{"compound": "IrMnHf2(110)", "space_group": "P4/mmm", "system": "6.7 Å slab", "method": "DFT-HSE06", "remark": "doubtful: it includes the strain energy of another functional's geometry", "surface energy [J/m2]": 1.5}
{"compound": "CsCl-type FeSi", "system": "Fe-site Os, 6.25% Os-doped", "method": "DFT-PBEsol", "density of states within about 0.4 eV of the Fermi level [states/eV per atom]": 0.473}
{"compound": "BaCaAg2Zn2", "space_group": "P-3m1", "system": "(11-20) surface, 9.3 Å film", "method": "DFT-HSE06", "calculated band gap [eV]": 0.0}
{"compound": "ZnNbSc2(110)", "space_group": "P4/mmm", "system": "8.7 Å slab", "method": "rVV10", "density of states within about 0.2 eV of the Fermi level [states/eV per atom]": 1.185}
{"compound": "VCa5O6", "space_group": "C2/m", "system": "O-site S (site 1 of 2), on 1 of 24 sublattice sites", "method": "HISS", "remark": "not the ground state", "calculated widest gap near the Fermi level [eV]": 3.753, "calculated gap between filled and empty levels [eV]": 3.753, "net spin moment of the cell [μB]": 12, "largest spin moment on one atom [μB]": 2.514}
{"compound": "TaMo2CN2", "space_group": "P-6m2", "system": "(11-20) surface, 4.3 Å film", "method": "HISS", "work function [eV]": 4.1}
{"compound": "WBa2O3F4", "space_group": "Cc", "system": "O-site Br (site 3 of 3), on 1 of 12 sublattice sites", "method": "DFT-PBEsol", "net spin moment of the cell [μB]": 1, "largest spin moment on one atom [μB]": 0.167}
{"compound": "Ta4VMn5", "space_group": "P4/mmm", "system": "(101) surface, 5.9 Å film", "method": "r2SCAN+rVV10", "calculated band gap [eV]": 0.0}
{"compound": "Al3Ga4N7", "space_group": "Cm", "system": "Ga-site B (site 4 of 4), on 1 of 8 sublattice sites", "method": "DFT-r2SCAN", "lattice constant a [Å]": 13.47, "lattice constant b [Å]": 3.104, "lattice constant c [Å]": 7.580, "mean distance from the doped site to its 4 nearest neighbours [Å]": 1.659, "change in volume per atom [%]": -4.118}
{"compound": "Cd7ZnSe5Te3", "space_group": "P3m1", "system": "neutral Te-on-Se antisite (site 3 of 5), 48-atom cell, from the pure elements", "method": "MACE-MPA-0 (machine-learned potential)", "formation energy [eV]": 0.3}
{"compound": "SrAgSi", "space_group": "I-4m2", "system": "neutral Si-on-Ag antisite, 30-atom cell", "method": "DFT-r2SCAN", "mean outward shift of the defect site's first shell of neighbours [Å]": -0.152, "largest shift of a host atom [Å]": 0.161}
{"compound": "SnCuAg2Se4(100)", "space_group": "I-4", "system": "14.7 Å slab", "method": "HSEsol", "density of states within about 0.2 eV of the Fermi level [states/eV per atom]": 0.361}
{"compound": "ordered GaP0.625As0.375", "space_group": "P3m1", "system": "neutral Ga monovacancy (site 2 of 8), 48-atom supercell, referenced to the pure elements", "method": "DFT-r2SCAN", "remark": "doubtful", "formation energy [eV]": 4.7}
{"compound": "Ru3GdB2", "space_group": "P6/mmm", "system": "B-site Al, on 1 of 12 sublattice sites", "method": "DFT-r2SCAN", "substitution energy [eV]": 1.0}
{"compound": "chalcopyrite CdGeAs2", "system": "Ge-site Cr, on 1 of 8 sublattice sites", "method": "DFT-r2SCAN", "lattice constant a [Å]": 5.976, "lattice constant c [Å]": 11.29, "mean distance from the doped site to its 4 nearest neighbours [Å]": 2.397, "change in volume per atom [%]": -0.408}
{"compound": "In3Al2NAs3Sb", "space_group": "Cm", "method": "DFT-r2SCAN", "mean distance from Al to its nearest neighbour [Å]": 1.878, "mean distance from In to its nearest neighbour [Å]": 2.532}
{"compound": "La3Co2Si2N3", "space_group": "I4/mmm", "system": "(100) surface, 7.5 Å film", "method": "DFT-r2SCAN", "mean distance to the nearest neighbour [Å]": 2.127, "distance between the film's outermost nuclei [Å]": 6.053, "shortest distance between two atoms [Å]": 1.765}
{"compound": "Ge2O3", "space_group": "R-3", "method": "DFT (LDA)", "hole mass (harmonic mean over directions) [m_e]": 0.736}
{"compound": "Ir6WNb", "space_group": "P-6m2", "system": "W-site Ti, on 1 of 6 sublattice sites", "method": "DFT-r2SCAN", "density of states within about 0.4 eV of the Fermi level [states/eV per atom]": 0.415}
{"compound": "SnCdAg2Te4", "space_group": "Fmm2", "method": "SevenNet-l3i5 (machine-learned potential)", "volume [Å³/atom]": 35}
{"compound": "InSc2YC", "space_group": "P4/mmm", "method": "HSEsol", "density of states within about 0.4 eV of the Fermi level [states/eV per atom]": 0.147, "shear modulus (Hill average) [GPa]": 87.27, "Young's modulus (Hill average) [GPa]": 203.9, "elastic constant C11 [GPa]": 220.5, "elastic constant C12 [GPa]": 56.64, "elastic constant C13 [GPa]": 33.51}
{"compound": "Y5SiSe4", "space_group": "I4/m", "system": "neutral Se vacancy, 30-atom cell", "method": "DFT-r2SCAN", "density of states within about 0.4 eV of the Fermi level [states/eV per atom]": 0.412}
{"compound": "TiS2", "space_group": "I4_1/amd", "system": "Ti-site Pd, on 1 of 8 sublattice sites", "method": "PET-OMat-S (machine-learned potential)", "substitution energy [eV]": 3.7}
{"compound": "Zn2SrCs2S4(010)", "space_group": "C2/m", "system": "6.1 Å slab", "method": "DFT-r2SCAN", "ionization energy [eV]": 3.6}
{"compound": "Cu8AgPt3(001)", "space_group": "C2/m", "system": "19.2 Å slab", "method": "DFT-r2SCAN", "remark": "doubtful: the cells may differ in a second way, such as a distortion that only some of them made, so their differences needn't come from the stated change", "surface energy [J/m2]": 1.6}
{"compound": "GaB3N3P(11-20)", "space_group": "P3m1", "system": "5.8 Å slab", "method": "r2SCAN+rVV10", "calculated smallest direct gap [eV]": 1.211}
{"compound": "rock-salt TaC", "system": "Ta-site In, on 1 of 27 sublattice sites", "method": "PET-OMat-S (machine-learned potential)", "substitution energy [eV]": 5.1}
{"compound": "InZn3Ag3(0001)", "space_group": "P6_3/m", "system": "11.6 Å slab", "method": "HSE12s", "remark": "doubtful: it includes the strain energy of another functional's geometry", "surface energy [J/m2]": 0.7}
{"compound": "Ga4Ti2Sc", "space_group": "I4/mmm", "system": "neutral Sc-on-Ga antisite, 28-atom supercell, referenced to the pure elements", "method": "DFT-HSE06", "remark": "doubtful: it includes the strain energy of another functional's geometry", "formation energy [eV]": 1.6}
{"compound": "CrTa12(10-11)", "space_group": "R-3m", "system": "13.8 Å slab", "method": "r2SCAN+SOC", "calculated band gap [eV]": 0.0}
{"compound": "NbTiZr4N6", "space_group": "P3m1", "system": "N-site C (site 2 of 6), on 1 of 24 sublattice sites", "method": "MACE-MPA-0 (machine-learned potential)", "substitution energy [eV]": 1.3}
{"compound": "Ni6V7", "space_group": "R-3m", "system": "vanadium-site Hf (6-fold site), on 1 of 28 sublattice sites", "method": "DFT-r2SCAN", "density of states within about 0.4 eV of the Fermi level [states/eV per atom]": 1.181}